PBEsol ΔSCF on r2SCAN+rVV10 geometries run on dried non-crystalline SiO2 with strained, surface-exposed Si and free OH at an areal density of 1.4 nm⁻², surface Si atom (bonded to 4 O; 1.1 Å below the surface's top heavy atom; one of 8 alike) (remark: its lab check passed, but had no case like this; one small patch, and a learned potential made the glass; the surface is metastable, as it has a lower form) finished: core-level Si 2p3/2 binding energy (from the vacuum level, calibrated to one measured line) = 109.11 eV, core-level Si 2p3/2 binding-energy shift (relative to the substrate's own line) = 0.54 eV
r2SCAN ΔSCF on r2SCAN+rVV10 geometries run on pristine AlN(10-10), Si atom (bonded to 3 C and N) of intact adsorbed SiMe3(NMe2), surface coverage 1.08 nm⁻² (remark: its lab check passed, but had no case like this; at best metastable, as a reacted form is lower) finished: core-level Si 2p3/2 binding energy (from the vacuum level of the adsorbate-free surface, calibrated to one measured line) = 106.15 eV
PBEsol ΔSCF on r2SCAN+rVV10 geometries run on bare Si(100) p(2×2) surface with tilted dimers, surface Si atom (bonded to 3 Si, and to N of the adsorbate; 0.4 Å below the adsorbate-free surface's top heavy atom) beside the adsorbed product of the step Hf(NEtMe)4 → Hf(NEtMe)3* + NEtMe*, surface coverage 0.85 nm⁻² (remark: its lab check passed, but had no case like this; the product may have lower forms) finished: core-level Si 2p3/2 binding energy (from the vacuum level of the adsorbate-free surface, calibrated to one measured line) = 104.96 eV, core-level Si 2p3/2 binding-energy shift (relative to the substrate's own line) = 0.62 eV
r2SCAN ΔSCF on r2SCAN+rVV10 geometries run on pristine α-Al2O3(0001), Si atom (in Br3Si; bonded to 3 Br, and to 3 O and Al of the surface) of reacted SiBr4 (split into Br3Si (on Al and O) and Br (on Al)), surface coverage 0.73 nm⁻² (remark: its lab check passed, but had no case like this; other products may be lower) finished: core-level Si 2p3/2 binding energy (from the vacuum level of the adsorbate-free surface, calibrated to one measured line) = 108.74 eV
r2SCAN ΔSCF on r2SCAN+rVV10 geometries run on uncovered (111) face of In2O3 in its bixbyite form, Si atom (in C3H9Si; bonded to 3 C, and to O of the surface) of reacted SiMe3Cl (split into C3H9Si (on O) and Cl (on In)), surface coverage 0.56 nm⁻² (remark: its lab check passed, but had no case like this; other products may be lower) finished: core-level Si 2p3/2 binding energy (from the vacuum level of the adsorbate-free surface, calibrated to one measured line) = 105.49 eV
PBEsol ΔSCF on r2SCAN+rVV10 geometries run on pristine NiSi(010) in the Pnma setting with b as the smallest lattice parameter, surface Si atom (bonded to 4 Ni and Si, and to Al of the adsorbate; 0.1 Å above the adsorbate-free surface's top heavy atom; one of 2 alike) beside reacted AlMeCl2 (split into AlCl2 (on Ni and Si) and CH3 (on Si)), surface coverage 0.89 nm⁻² (remark: its lab check passed, but had no case like this; the thin slab distorts; the surface is metastable, as it has a lower form; other products may be lower) finished: core-level Si 2p3/2 binding energy (from the Fermi level, calibrated to one measured line) = 98.96 eV, core-level Si 2p3/2 binding-energy shift (relative to the substrate's own line) = -0.80 eV
r2SCAN ΔSCF on r2SCAN+rVV10 geometries run on pristine RuAl(110), Si atom (bonded to C and 3 Cl) of intact adsorbed SiMeCl3, surface coverage 1.00 nm⁻² (remark: its lab check passed, but had no case like this; at best metastable, as a reacted form is lower) finished: core-level Si 2p3/2 binding energy (from the Fermi level, calibrated to one measured line) = 102.98 eV
PBEsol ΔSCF on r2SCAN+rVV10 geometries run on (000-1) face of SiC (4H polytype) in which every outermost carbon atom carries one hydrogen atom, surface Si atom (bonded to 4 C; 0.6 Å below the surface's top heavy atom; one of 12 alike) finished: core-level Si 2p3/2 binding energy (from the vacuum level, calibrated to one measured line) = 103.64 eV, core-level Si 2p3/2 binding-energy shift (relative to the substrate's own line) = 0.20 eV
HSE06 ΔSCF on r2SCAN+rVV10 geometries run on hydroxylated monoclinic HfO2(-111), with 2.3 terminal OH and 2.3 bridging OH per nm², Si atom (bonded to N and 3 C) of intact adsorbed trimethyl(pyrrolidino)silane, coverage 0.76 per nm² (remark: its lab check passed, but had no case like this) finished: core-level Si 2p3/2 binding energy (from the vacuum level of the adsorbate-free surface, calibrated to one measured line) = 105.95 eV
HSE06 ΔSCF on r2SCAN+rVV10 geometries run on amorphous Si3N4 (NH2: 4.3 nm⁻², NH: 4.3 nm⁻²), surface Si atom (bonded to 4 N; 3.6 Å below the adsorbate-free surface's top heavy atom) beside intact adsorbed Hf(NMe2)4, surface coverage 0.86 nm⁻² (remark: its lab check passed, but had no case like this; one small patch, and a learned potential made the glass; the surface is metastable, as it has a lower form; a bond of the surface opens) finished: core-level Si 2p3/2 binding energy (from the vacuum level of the adsorbate-free surface, calibrated to one measured line) = 105.40 eV, core-level Si 2p3/2 binding-energy shift (relative to the substrate's own line) = 0.13 eV
HSE06 ΔSCF on r2SCAN+rVV10 geometries run on Si0.5Ge0.5(100)(2×1) surface with one hydrogen atom bonded to each end of every dimer, Si atom (in ClH2Si; bonded to 2 H and Cl, and to Si of the surface) of the adsorbed product of the step Si-H* + SiH2Cl2 → Si-SiH2Cl* + HCl, surface coverage 0.82 nm⁻² (remark: its lab check passed, but had no case like this; one random arrangement of the alloy; the product may have lower forms) finished: core-level Si 2p3/2 binding energy (from the vacuum level of the adsorbate-free surface, calibrated to one measured line) = 105.60 eV, core-level Si 2p3/2 binding-energy shift (relative to the substrate's own line) = 1.60 eV
r2SCAN ΔSCF on r2SCAN+rVV10 geometries run on bare Mo(110), Si atom (in C5H13O2Si; bonded to 2 O and C, and to 2 Mo of the surface) of reacted Si(nPr)(OMe)3 (split into C5H13O2Si (on Mo) and CH3O (on Mo)), coverage 0.65 per nm² (remark: its lab check passed, but had no case like this; other products may be lower) finished: core-level Si 2p3/2 binding energy (from the Fermi level, calibrated to one measured line) = 100.87 eV
r2SCAN ΔSCF on r2SCAN+rVV10 geometries run on bare monoclinic ZrO2(-111), Si atom (bonded to N and 3 C; one of 2 alike) of intact adsorbed SiMe3(NHSiMe3), coverage 0.75 per nm² (remark: its lab check passed, but had no case like this; at best metastable, as a reacted form is lower) finished: core-level Si 2p3/2 binding energy (from the vacuum level of the adsorbate-free surface, calibrated to one measured line) = 106.02 eV
r2SCAN ΔSCF on r2SCAN+rVV10 geometries run on uncovered (111) face of CoSi2 with a terminal silicon–cobalt–silicon trilayer, surface Si atom (bonded to 3 Co and 2 Si, and to Co of the adsorbate; 0.1 Å below the adsorbate-free surface's top heavy atom) beside intact adsorbed Co(CO)3(NO), surface coverage 0.91 nm⁻² (remark: its lab check passed, but had no case like this; at best metastable, as a reacted form is lower) finished: core-level Si 2p3/2 binding energy (from the Fermi level, calibrated to one measured line) = 98.91 eV, core-level Si 2p3/2 binding-energy shift (relative to the substrate's own line) = -0.47 eV, initial-state part of the Si 2p3/2 shift (relative to the substrate's own line) = -0.30 eV, final-state (screening) part of the Si 2p3/2 shift (relative to the substrate's own line) = -0.17 eV
PBEsol ΔSCF on r2SCAN+rVV10 geometries run on clean Cu(111), Si atom (in C3H7Cl2Si; bonded to C and 2 Cl, and to 2 Cu of the surface) of reacted Si(nPr)Cl3 (split into C3H7Cl2Si (on Cu) and Cl (on Cu)), surface coverage 1.14 nm⁻² (remark: its lab check passed, but had no case like this; other products may be lower) finished: core-level Si 2p3/2 binding energy (from the Fermi level, calibrated to one measured line) = 100.90 eV
PBEsol ΔSCF on r2SCAN+rVV10 geometries run on clean (001) face of TiSi2 in the C54 structure, surface Si atom (bonded to Si and 4 Ti, and to W of the adsorbate; 0.1 Å below the adsorbate-free surface's top heavy atom; one of 2 alike) beside reacted WF6 (split into F4W (on Si and Ti), F (on Si and Ti) and F (on Ti)), surface coverage 0.64 nm⁻² (remark: its lab check passed, but had no case like this; the thin slab distorts; the surface is metastable, as it has a lower form; other products may be lower) finished: core-level Si 2p3/2 binding energy (from the Fermi level, calibrated to one measured line) = 99.17 eV, core-level Si 2p3/2 binding-energy shift (relative to the substrate's own line) = 0.01 eV